Calculated properties

Compound & System & Method & Remark & Result \\
\hline
clean copper (111) surface & reaction MoCl5 → MoCl5* (between the inhibitors) at a full inhibitor layer of acetic acid (bound by AcOH → C2H3O2* + ½ H2; 6.7 per nm²), less one molecule per cell,, 1.48 nm² supercell, gas pressure 10 Pa & transition-state theory on optB88-vdW//r2SCAN+rVV10 & not checked against measurements; from a constrained structure, not a true saddle; the adsorbed precursor is ionized, so this holds only at about one per cell; the inhibitors move aside, over an unknown barrier; the product can fall back, so it assumes a further step that takes 1 s; the top may be a constrained point on the way into the layer; with estimated vibrations & log10(r$_{net}$ / s⁻¹) per site at 250 °C, competing reactions neglected 2.6; log10(r$_{net}$ / s⁻¹) per site at 400 °C, competing reactions neglected -1.0; log10(r$_{net}$ / s⁻¹) per site at 550 °C, competing reactions neglected -3.2 \\
clean (100) surface of TiN & reaction RuCp2 → C10H9Ru* + H* (by C-H scission, with the H going to the surface's N; RuCp2 = bis(cyclopentadienyl)ruthenium) at a full inhibitor layer of butanal (bound by butanal → C4H7O* + ½ H2; 5.6 per nm²), less one molecule per cell,, 1.78 nm² supercell, gas pressure 10 Pa & transition-state theory on optB88-vdW//r2SCAN+rVV10 & not checked against measurements; a spectator ligand has slipped on or left its metal; an unconfirmed saddle; the product can fall back, so it assumes a further step that takes 1 s; with estimated vibrations & log10(r$_{net}$ / s⁻¹) per site at 150 °C, competing reactions neglected -42.5; log10(r$_{net}$ / s⁻¹) per site at 250 °C, competing reactions neglected -36.7; log10(r$_{net}$ / s⁻¹) per site at 350 °C, competing reactions neglected -32.8 \\
a-Si$_{3}$N$_{4}$ with 4.3 NH$_{2}$/nm² and 4.3 NH/nm² & reaction [C5H7O2]* + Mo(CO)6 → [C5H7O2]Mo(CO)5* + CO at a full inhibitor layer of acetylacetone (enol) (bound by Hacac + NH2* → C5H7O2* + NH3; 3.4 per nm²), less one molecule per cell,, 1.16 nm² supercell, gas pressure 10 Pa & transition-state theory on rev-vdW-DF2//r2SCAN+rVV10 & not checked against measurements; an unconfirmed saddle; its edge-sharing tetrahedra may be unusually reactive; one patch of a glass that a learned potential made; the slab has a lower form; with estimated vibrations & log10(r$_{net}$ / s⁻¹) per site at 150 °C, competing reactions neglected -9.0; log10(r$_{net}$ / s⁻¹) per site at 250 °C, competing reactions neglected -7.3; log10(r$_{net}$ / s⁻¹) per site at 350 °C, competing reactions neglected -6.1 \\
a-SiO$_{2}$ with a surface OH coverage of 4.1 per nm² & reaction [C4H9O3P]H* + HfCl4 → [C4H9O3P]HfCl3* + HCl at a full inhibitor layer of butylphosphonic acid (bound by BuPO3H2 + OH* → PC4H10O3* + H2O; 3.4 per nm²), less one molecule per cell,, 1.45 nm² supercell, gas pressure 10 Pa & transition-state theory on HSE06-D3(BJ)//r2SCAN+rVV10 & not checked against measurements; from a constrained structure, not a true saddle; one patch of a glass that a learned potential made; the constraint may raise the top; the products lie above the transition state; the separated products may be too high; the slab has a lower form; with estimated vibrations & log10(r$_{net}$ / s⁻¹) per site at 150 °C, competing reactions neglected 2.1; log10(r$_{net}$ / s⁻¹) per site at 250 °C, competing reactions neglected 4.0; log10(r$_{net}$ / s⁻¹) per site at 350 °C, competing reactions neglected 4.1 \\
clean ruthenium (0001) surface & reaction HfCp2Cl2 → C10H9Cl2Hf* + H* (by C-H scission; HfCp2Cl2 = dichlorobis(cyclopentadienyl)hafnium) at a full inhibitor layer of butanethiol (bound by BuSH → C4H9S* + ½ H2; 5.7 per nm²), less one molecule per cell,, 1.57 nm² supercell, gas pressure 10 Pa & transition-state theory on rev-vdW-DF2//r2SCAN+rVV10 & not checked against measurements; an unconfirmed saddle; assumes that the H is carried off; with estimated vibrations & log10(r$_{net}$ / s⁻¹) per site at 150 °C, competing reactions neglected -13.9; log10(r$_{net}$ / s⁻¹) per site at 250 °C, competing reactions neglected -11.6; log10(r$_{net}$ / s⁻¹) per site at 350 °C, competing reactions neglected -10.0 \\
clean tungsten (110) surface & reaction aniline → C6H6N* + H* (by C-H scission), 1.13 nm² supercell, gas pressure 10 Pa & transition-state theory on optB88-vdW//r2SCAN+rVV10 & r2SCAN+rVV10 missed its lab check on sticking probabilities; assumes that the H is carried off; with estimated vibrations & log10(r$_{net}$ / s⁻¹) per site at 150 °C, competing reactions neglected 4.1; log10(r$_{net}$ / s⁻¹) per site at 250 °C, competing reactions neglected 4.4; log10(r$_{net}$ / s⁻¹) per site at 350 °C, competing reactions neglected 4.3; log10(r$_{net}$ / s⁻¹) per site at 450 °C, competing reactions neglected 4.3 \\
a-TiO$_{2}$ with a surface OH coverage of 4.1 per nm² & reaction MoCl5 → MoCl4* + Cl* at a full inhibitor layer of acetylacetone (enol) (bound by Hacac + OH* → C5H7O2* + H2O; 2.0 per nm²), 1.46 nm² supercell, gas pressure 10 Pa & transition-state theory on optB88-vdW//r2SCAN+rVV10 & not checked against measurements; from a constrained structure, not a true saddle; in the adsorbed product the ligand only bridges to the surface; one patch of a glass that a learned potential made; the product can fall back, so it assumes a further step that takes 1 s; the top may be a constrained point on the way into the layer; with estimated vibrations & log10(r$_{net}$ / s⁻¹) per site at 250 °C, competing reactions neglected 0.4; log10(r$_{net}$ / s⁻¹) per site at 400 °C, competing reactions neglected -2.8; log10(r$_{net}$ / s⁻¹) per site at 550 °C, competing reactions neglected -4.9 \\
amorphous HfO2 with 6.7 OH per nm² & reaction O-[C3H9Si]* + MoCl5 → O-MoCl4* + [C3H9Si]Cl at a full inhibitor layer of (dimethylamino)trimethylsilane (bound by SiMe3(NMe2) + H* → SiC3H9* + C2H7N; 2.5 per nm²), less one molecule per cell,, 1.19 nm² cell, gas at 10 Pa & transition-state theory on rev-vdW-DF2//r2SCAN+rVV10 & not checked against measurements; one patch of a glass that a learned potential made; other bonds change too; with estimated vibrations & log10(r$_{net}$ / s⁻¹) per site at 250 °C, competing reactions neglected -8.2; log10(r$_{net}$ / s⁻¹) per site at 400 °C, competing reactions neglected -5.3; log10(r$_{net}$ / s⁻¹) per site at 550 °C, competing reactions neglected -4.7 \\
amorphous MoO3 with 4.1 OH per nm² (a model of molybdenum's native oxide) & reaction O-H* + HfCl4 → O-HfCl3* + HCl, 1.46 nm² cell, gas at 10 Pa & transition-state theory on ωB97M-V//r2SCAN+rVV10 & r2SCAN+rVV10 missed its lab check on sticking probabilities; one patch of a glass that a learned potential made & log10(r$_{net}$ / s⁻¹) per site at 150 °C, competing reactions neglected 4.0; log10(r$_{net}$ / s⁻¹) per site at 250 °C, competing reactions neglected 3.5; log10(r$_{net}$ / s⁻¹) per site at 350 °C, competing reactions neglected 2.9; log10(r$_{net}$ / s⁻¹) per site at 450 °C, competing reactions neglected 2.5 \\
bare Mo(110) & reaction Hf(NMe2)4 → C8H23HfN4* + H* (by C-H scission; Hf(NMe2)4 = tetrakis(dimethylamido)hafnium) at a full inhibitor layer of butylphosphonic acid (bound by BuPO3H2 → PC4H10O3* + ½ H2; 5.9 per nm²), 1.54 nm² cell, gas at 10 Pa & transition-state theory on optB88-vdW//r2SCAN+rVV10 & not checked against measurements; a surface atom is drawn up, over an unknown barrier; from a constrained structure, not a true saddle; its electronic state is in doubt; the final products' energy is unknown; the inhibitors move aside, over an unknown barrier; with estimated vibrations & log10(r$_{net}$ / s⁻¹) per site at 150 °C, competing reactions neglected -114.1; log10(r$_{net}$ / s⁻¹) per site at 250 °C, competing reactions neglected -93.5; log10(r$_{net}$ / s⁻¹) per site at 350 °C, competing reactions neglected -79.4 \\
hydroxylated monoclinic ZrO2(-111), with 4.5 bridging OH per nm² & reaction [C5H13O2Si]* + HfCl4 → Cl* + [C5H13O2Si]HfCl3* at a full inhibitor layer of trimethoxy(propyl)silane (bound by Si(nPr)(OMe)3 + H* → SiC5H13O2* + CH4O; 2.3 per nm²), less one molecule per cell,, 1.33 nm² cell, gas at 10 Pa & transition-state theory on r2SCAN+rVV10 & not checked against measurements; other bonds change too; the product can fall back, so it assumes a further step that takes 1 s; with estimated vibrations & log10(r$_{net}$ / s⁻¹) per site at 150 °C, competing reactions neglected -25.8; log10(r$_{net}$ / s⁻¹) per site at 250 °C, competing reactions neglected -19.3; log10(r$_{net}$ / s⁻¹) per site at 350 °C, competing reactions neglected -16.1 \\
a-Ta$_{2}$O$_{5}$ with a surface OH coverage of 4.7 per nm² & reaction C5H7O2* + H2 → Hacac + H* at a full inhibitor layer of acetylacetone (enol) (bound by Hacac + OH* → C5H7O2* + H2O; 3.1 per nm²), 1.27 nm² supercell, gas pressure 10 Pa & transition-state theory on optB88-vdW//r2SCAN+rVV10 & r2SCAN+rVV10 missed its lab check on layers' densities and losses; one patch of a glass that a learned potential made; the loss may only thin the layer; the slab has a lower form & log10(r$_{net}$ / s⁻¹) per site at 150 °C, competing reactions neglected -18.9; log10(r$_{net}$ / s⁻¹) per site at 250 °C, competing reactions neglected -13.6; log10(r$_{net}$ / s⁻¹) per site at 350 °C, competing reactions neglected -10.0; log10(r$_{net}$ / s⁻¹) per site at 450 °C, competing reactions neglected -7.4 \\
bare Co(0001) & reaction CoCp2 → C10H9Co* + H* (by C-H scission; CoCp2 = bis(cyclopentadienyl)cobalt) at a full inhibitor layer of (dimethylamino)trimethylsilane (bound by SiMe3(NMe2) → SiC5H14N* + ½ H2; 2.0 per nm²), 1.47 nm² cell, gas at 10 Pa & transition-state theory on optB88-vdW//r2SCAN+rVV10 & not checked against measurements; assumes that the H is carried off; its electronic state is in doubt; the inhibitors move aside, over an unknown barrier; with estimated vibrations & log10(r$_{net}$ / s⁻¹) per site at 150 °C, competing reactions neglected 4.0; log10(r$_{net}$ / s⁻¹) per site at 250 °C, competing reactions neglected 3.1; log10(r$_{net}$ / s⁻¹) per site at 350 °C, competing reactions neglected 2.5 \\
amorphous Si$_{2}$N$_{2}$O (1.7 NH$_{2}$/nm², 3.4 OH/nm², 3.4 NH/nm²) & reaction Ru(tmm)(CO)3 → Ru(tmm)(CO)2* + CO (Ru(tmm)(CO)3 = tricarbonyl(trimethylenemethane)ruthenium) at a full inhibitor layer of (dimethylamino)trimethylsilane (bound by SiMe3(NMe2) + H* → SiC3H9* + C2H7N; 2.5 per nm²), 1.18 nm² supercell, gas pressure 10 Pa & transition-state theory on rev-vdW-DF2//r2SCAN+rVV10 & not checked against measurements; a spectator ligand has slipped on or left its metal; from a constrained structure, not a true saddle; its edge-sharing tetrahedra may be unusually reactive; one patch of a glass that a learned potential made; the slab has a lower form; with estimated vibrations & log10(r$_{net}$ / s⁻¹) per site at 150 °C, competing reactions neglected -30.1; log10(r$_{net}$ / s⁻¹) per site at 250 °C, competing reactions neglected -24.3; log10(r$_{net}$ / s⁻¹) per site at 350 °C, competing reactions neglected -20.4 \\
a-Al$_{2}$O$_{3}$ with a surface OH coverage of 7.2 per nm² & reaction O-[C3H9Si]* + GaMe3 → O-GaMe2* + [C3H9Si]Me (GaMe3 = trimethylgallium) at a full inhibitor layer of (dimethylamino)trimethylsilane (bound by SiMe3(NMe2) + H* → SiC3H9* + C2H7N; 2.7 per nm²), less one molecule per cell,, 1.11 nm² supercell, gas pressure 10 Pa & transition-state theory on HSE06-D3(BJ)//r2SCAN+rVV10 & not checked against measurements; an unconfirmed saddle; one patch of a glass that a learned potential made; the slab has a lower form; with estimated vibrations & log10(r$_{net}$ / s⁻¹) per site at 150 °C, competing reactions neglected -15.1; log10(r$_{net}$ / s⁻¹) per site at 250 °C, competing reactions neglected -12.5; log10(r$_{net}$ / s⁻¹) per site at 350 °C, competing reactions neglected -10.9 \\
H-terminated Si(110) (one H per top-layer Si atom) & reaction Si-H* + SiH3Me → Si-SiH2Me* + H2 (SiH3Me = methylsilane), 1.25 nm² supercell, gas pressure 10 Pa & transition-state theory on rev-vdW-DF2//r2SCAN+rVV10 & this method missed its lab check on sticking probabilities; a lower path may exist & log10(r$_{net}$ / s⁻¹) per site at 150 °C, competing reactions neglected -24.7; log10(r$_{net}$ / s⁻¹) per site at 250 °C, competing reactions neglected -19.7; log10(r$_{net}$ / s⁻¹) per site at 350 °C, competing reactions neglected -16.2; log10(r$_{net}$ / s⁻¹) per site at 450 °C, competing reactions neglected -13.7 \\